formula  symmetry  case  method  remark  result
gas-phase dissociative electron attachment e⁻ + BMe2(CH2SiMe3) → BMe(CH2SiMe3)⁻ + CH3  -  -  B2GP-PLYP-D3(BJ)//ωB97X-D3(BJ)  not checked against measurements  thermochemical onset at 0 K 4.30 eV
the gas-phase ligand exchange ScHBr2 + SiH4 → ScH2Br + SiH3Br  -  -  ωB97X-D3(BJ)  -  ΔS$_{rxn}$ at 298 K and 1 bar 13.5 J/(mol K); vibrational zero-point term in Δ$_r$H -4.5 kJ mol⁻¹
amorphous InZnO_x (In/Zn = 1/3)  -  O atom (bonded to 4 Zn; 3.07 Å from the defect) at two interstitial H from a split H2 (charge 0; as one H on metal and a hydroxyl; the metals nearest to either H are Zn at 1.6 Å, Zn at 1.7 Å, Zn at 2.5 Å, Zn at 2.5 Å and In at 2.7 Å)  r²SCAN  such values missed their lab check; a learned potential made the glass; includes a lasting rearrangement of the glass  electric quadrupole coupling constant C_Q of the O-17 nucleus -1.48 MHz; asymmetry η$_Q$ of the quadrupole coupling tensor 0.48
wurtzite GaN  P6$_3$mc  Na$_\text{Ga}$, charge 0, Cs but nearly C3v symmetry, local vibrational mode: the 4th highest of 4, mostly of atoms other than the defect's Na, in a phonon gap  r²SCAN  -  fractional contribution to the kinetic energy of the mode from one nitrogen atom located 2.22 Å from the defect sodium 0.45; fractional contribution to the kinetic energy of the mode from one nitrogen atom located 2.21 Å from the defect sodium 0.29; proportion of the vibrational mode's kinetic energy localised on the sodium of the defect 0.04; fractional contribution to the kinetic energy of the mode from one nitrogen atom located 2.19 Å from the defect sodium 0.03
a Ga vacancy near the interface of HfO2 on GaAs(110)  -  7.1 Å into the GaAs from interface 2, the lower (110) face of GaAs against HfO2, at a site bonded to 4 As  TASK  one site in one model; the defect moves or rebonds away from this site; the same calculation in HSE06 missed its lab check  energy of the +1/-2 transition level relative to the valence-band edge of GaAs 0.25 eV
Ga$_2$O$_3$ in the amorphous state  -  O atom (neighbours Ga at 1.81 Å (which has 4 O), Ga at 1.94 Å (6 O), Ga at 2.00 Å (6 O)), quenched, defect-free, sample ID 5, 1 eV broadening applied, energy calibrant: measured ZnO peak  r2SCAN with a full core hole  such values missed their lab check; a learned potential made the glass  E$_{onset}$ (O K-edge, σ = 0.25 Mb) 532.26 eV; O K-edge XAS centroid (528–548 eV) 538.82 eV; O K-edge NEXAFS peak position (1st of 3) 534.4 eV; energy position of oxygen K-edge XANES peak 2 of 3 539.3 eV; E$_{peak}$ (O K-edge absorption, peak 3 of 3) 543.9 eV
alpha-cristobalite SiO$_2$ (101) surface carrying 4.9 × 10¹⁴ single silanols/cm²  -  band of the antisymmetric Mo-Cl stretch of Cl bonded to Mo (one mode per cell) at the reacting site before the step O-MoCl4* + SiH4 → O-MoHCl3* + SiH3Cl (earlier: MoCl5 binds at O-H and loses Cl as HCl), 1.6 nm² per periodic cell  r2SCAN+rVV10  -  ⟨d⟩ of the stretching bonds 2.246 Å; bond-parallel Cartesian force constant k$_∥$ between the two bonded atoms 14.7 eV/Å²
bixbyite In$_2$O$_3$  -  (O$_\text{i}$–Mo$_\text{In}$) defect complex, charge 0, spin 1/2, on the In site with 6 O at a mean 2.19 Å, about C1 symmetry, nucleus: In with 6 O at 2.13 to 2.24 Å, 3.42 Å from the atom with the most spin  DD-PBE0 on HSE06 geometries  the isotropic part lacks core polarization  isotropic hyperfine coupling constant a$_{iso}$ for ¹¹⁵In 180 MHz; ¹¹⁵In dipolar hyperfine coupling T (A∥ = A$_{iso}$ + 2T) 3.06 MHz
Mg and Zr co-doped wurtzite AlN (8.33% and 8.33% of cation sites, respectively)  -  (0001) layer, +3% biaxial strain, one quasi-random Al$_{40}$Mg$_4$Zr$_4$N$_{48}$ structure, lowest polarization-inversion path found with no constraint on the path, 48 formula units  HSE06 on r2SCAN+rVV10 geometries  -  calculated band gap (at the transition state) 3.35 eV
Hf$_{0.5}$Zr$_{0.5}$O$_2$ (polar orthorhombic, No. 29) doped with Al on 6.25% of cation sites and F on 3.12% of anion sites  -  stress-free, one Hf$_{15}$Zr$_{15}$Al$_2$O$_{62}$F$_2$ SQS, monodomain, 1 = long axis, 3 = polarization direction with fluorite as the nonpolar reference  r2SCAN+rVV10  -  frozen-ion piezoelectric stress coefficient e33 0.56 C/m2; internal-strain part of the piezoelectric stress constant e33 -2.08 C/m2; clamped-ion C33 438 GPa
the gas-phase ligand exchange TiH3Cl + AlH3 → TiH4 + AlH2Cl  -  -  r2SCAN-D4//ωB97X-D3(BJ)  not checked against measurements  ΔH$_r$(T = 298 K) 57.0 kJ mol⁻¹
the reaction Sc(acac)3* → Sc(CH3C(O)CHC(CH2)O)(acac)2* + H* on Al/Sc-terminated Al3Sc(111) precovered with 2.5 CH3CH(CH2)CH3 per nm²  -  2.03 nm² cell, acac: acetylacetonate  RPBE//rev-vdW-DF2  the reactant is unbound in this method, so this means little  forward activation barrier from the adsorbed reactant 1.10 eV
O vacancy close to the Ge(001)/GeO$_2$ interface  -  2.1 Å into the amorphous GeO2 from interface 1, total charge 0, reaction: Ge-Ge + HF → Ge-F + H-Ge  r²SCAN  one path at one site in one model; not checked against measurements  transition-state energy, E$_{TS}$, with the bare neutral site and HF in the gas phase as the energy zero 1.76 eV; FS energy referenced to the separated reactants, neutral site and gas-phase HF 0.17 eV
reactant complex of the gas-phase ligand exchange Nb(N(CH3)2)5 + AlH(CH3)2 → NbH(N(CH3)2)4 + Al(N(CH3)2)(CH3)2  -  singlet spin state  ωB97X-D3(BJ)  -  entropy relative to the separated reactants at 298 K and 1 bar -233.5 J/(mol K); d(Nb–C) of the additional bond between the reactants 2.65 Å; Mayer bond order of the additional Nb–C bond between the two reactants 0.46; net Hirshfeld charge on the first reactant moiety 0.25 e
diamond cubic Si  -  (Sb$_\text{Si}$–Au$_\text{Si}$) defect complex, charge 0, spin 1, about C3v symmetry, nucleus: Si with 3 Si at 2.33 to 2.35 Å and 1 Sb at 2.53 Å, 4.17 Å from the atom with the most spin, mean of 3 alike  PBEsol on HSE06 geometries  the ground state is unsure  local spin population from Voronoi analysis 0.017 electrons
gaseous NbF5(NHMe2)  -  name: (dimethylamine)pentafluoroniobium  binary-encounter-Bethe (BEB) theory on G0W0 levels//ωB97X-D3(BJ)  not checked against measurements  maximum total electron-impact ionization cross section 17.7 Å²; electron impact energy at maximum σ$_{ion}$ 100 eV
2H-AlN  -  (Zr$_\text{Al}$–Be$_\text{Al}$) defect complex, in the q = 0 charge state  r²SCAN  such values missed their lab check, which had only other elements  initial-state Al 2p BE shift vs. the perfect crystal (avg. of 2 atoms, 2.7 Å from defect center) 0.00 eV; initial-state Al 2p core-level binding energy shift relative to the pristine crystal for an atom 3.7 Å from the defect center 0.15 eV; initial-state Al 2p BE shift vs. the perfect crystal (avg. of 2 atoms, 4.0 Å from defect center) -0.18 eV; initial-state Al 2p BE shift vs. the perfect crystal (avg. of 2 atoms, 4.3 Å from defect center) -0.20 eV
Sb-doped cubic SrTiO$_3$ (Pm-3m) with 6.25% of the Ti sites substituted (1.0×10²¹ cm⁻³)  -  periodic charge-neutral doping, pristine r2SCAN lattice constants, SOC not included  HSE06 on r2SCAN geometries  not checked against measurements; forms that distort the whole host were lower  number of conduction-band electrons per donor 1
rhombohedral LaAlO$_3$  -  vanadium hopping between interstitial positions, path: the lowest for long-range travel along one line, charge +2  PBEsol  rough, as the host's stress is far from linear; a rival form or path lies close; the supercell may bias an open shell's anisotropy; not checked against measurements  slope of migration energy vs. tensile biaxial strain in the (001) plane -157 meV/%; minimum strain derivative of the migration barrier over orientations, uniaxial stress along [100] (tensile strain positive) -292 meV/%; max. dE_m/dε over orientations (uniaxial stress ∥ [100], tensile ε > 0) 154 meV/%
amorphous phase of In-Ga-Zn-O with 3:1:2 cation stoichiometry  -  H atom (of a hydroxyl; nearest O at 0.976 and 1.97 Å; its O has Zn at 2.08 Å (which has 5 O), In at 2.16 Å (6 O)) at interstitial H (charge +1; as a hydroxyl; nearest metals In at 2.4 Å, In at 2.4 Å, Ga at 2.4 Å, Zn at 2.6 Å and Zn at 3.2 Å)  LAK on r2SCAN geometries  such values missed their lab check, which had only other elements; a learned potential made the glass  C_Q (e²qQ/h) of ²H 0.256 MHz; asymmetry η$_Q$ of the quadrupole coupling tensor 0.07
4H-SiC  P6$_3$mc  (Ge$_\text{Si}$–Al$_\text{Si}$) defect complex, 4H polytype, charge 0, spin 1/2, on the hexagonal site of Si and the hexagonal site of Si, about C1 symmetry, nucleus: Ge with 4 C at 1.95 to 1.98 Å, part of the defect, 4.84 Å from the atom with the most spin  PBEsol on HSE06 geometries  probably depends on the cell's size  C$_Q$(⁷³Ge) -10.5 MHz; local spin population from Voronoi analysis 0.008 electrons
the reaction AlCl* → Al* + Cl* on Al/Rh-terminated RhAl(110) precovered with 4.9 AlCl per nm²  -  1.01 nm² cell  harmonic transition-state theory on RPBE//rev-vdW-DF2  an adsorbed state may be short-lived; the barrier may be too high, as the path starts above the reactants' lowest state  log10 of the reverse reaction rate per site in s⁻¹ at unit coverages and 300 °C 9.3
the reaction Al(CH3CH(CH2)CH3)3* → Al(CH3CH(CH2)CH3)2* + CH3CH(CH2)CH3* on Al-terminated RuAl(100)  -  -  optB88-vdW//rev-vdW-DF2  this method puts whole depositions too far uphill  ΔE$_{rxn}$ (species adsorbed separately) 0.06 eV
AlH(CH$_3$)$_2$Cl* + Cu* → AlH(CH$_3$)Cl* + Cu(CH$_3$)* step on Al/Cu-terminated θ-phase CuAl$_2$(101)  -  -  r2SCAN+rVV10//rev-vdW-DF2  the same calculation in rev-vdW-DF2 missed its lab check; a bond is so stretched that an adsorbate may be little more than its pieces; the saddle is only one stage's, and another may be higher; the barrier may be far too high, as the path may not begin at the reactant's lowest pose; DFT didn't follow the whole path  ΔE‡ from the separately adsorbed reactants 1.12 eV
amorphous GeSe  -  reaction Ge-Ge + HCl → Ge-Cl + H-Ge of one molecule with one Ge-Ge bond, lowest found in a search over such bonds  PBE0-D3(BJ) on r2SCAN+rVV10 geometries  barely checked against measurements; a learned potential made the glass; probably about 0.2 eV too low, to judge by coupled cluster on molecules; the molecule may have easier ways to react; the attacked bond doesn't fully break  energy of the transition state with respect to the separated reactants (free molecule and glass) 0.74 eV
dissociative step Si$_2$H$_6$* → 2 SiH$_3$* on the Si-terminated TaSi$_2$(10-12) slab precovered to 6.5 I nm⁻²  -  slab cell with a surface area of 1.53 nm²  r2SCAN+rVV10//rev-vdW-DF2  the same calculation in rev-vdW-DF2 missed its lab check on clean surfaces' barriers; the surface itself rearranges; the layer rearranges into a higher form than its reference, and a lower one may exist; an adsorbed state may be short-lived; the search may have missed a lower arrangement of the layer; no saddle, and the path may rise further  highest energy on the proposed pathway, referenced to products adsorbed on separate slabs 0.28 eV
amorphous In-Ga-Zn oxide (In:Ga:Zn = 1:3:2)  -  O atom (bonded to 1 In, 1 Ga and 1 Zn at 1.86 to 2.08 Å), defect-free, quenched sample 6  r2SCAN with semicore states  such values missed their lab check; a learned potential made the glass  electric quadrupole coupling constant C_Q of the O-17 nucleus 6.60 MHz
NiSi  Pnma  randomly placed S atoms on Si sites, 6.2 per 100 lattice sites, or 12% of the Si sites, atoms at rest, averaged over directions  LDA + Kubo-Greenwood on PBEsol geometries  -  residual (zero-temperature) resistivity 70.9 uOhm cm; ρ$_{res}$/c (c = defect concentration) 11 μΩ cm per % of sites
Ni$_2$Si  Pnma  Ag$_\text{i}$  optB86b-vdW on r2SCAN geometries  not checked against measurements; the whole cell distorts, so it may depend on the cell's size; it pushes an atom of Ni off its site  dissolution energy of Ag, referenced to bulk Ag 4.44 eV
the second intermediate in the aqueous cleavage of the Si-Ge bond of SiF3-Ge(GeH3)3 (a cluster model of SiGe) by F⁻  -  3 further explicit waters, etchant at 1 mol/L, associative path; at this point: adduct  B3LYP-D4/C-PCM  -  d(Si–Ge) for the bond to the leaving group 2.478 Å; new-bond length d(Si–O) 1.967 Å; entering group–reaction centre–leaving group bond angle 90 deg
gaseous InH2(OMe)  -  name: dihydrido(methoxo)indium  binary-encounter-Bethe (BEB) theory on Hartree-Fock orbitals with an ωB97M-V threshold  this method missed its lab check  maximum total electron-impact ionization cross section 9.28 Å²
amorphous HfO2 on amorphous InGaZnO4  -  In atom (bonded to 4 O at 2.03 to 2.12 Å; 4.8 Å from the defect's centre; 5.6 Å into the amorphous InGaZnO4 from the other interface) at an O vacancy with added 2 H (charge +4; 5.5 Å into the amorphous InGaZnO4 from the interface) in a stack  PBEsol ΔSCF on HSE06 geometries  atoms' shifts narrowly missed their lab check; one small model of the interface; includes a wider rearrangement of the stack; atoms move off their sites; the passivant doesn't stay bonded at the defect  In 3d core-level shift relative to the same atom in the defect-free structure 0.77 eV; initial-state contribution to the In 3d core-level shift relative to the same atom without the defect 0.89 eV; final-state contribution to the In 3d core-level shift relative to the same atom without the defect -0.12 eV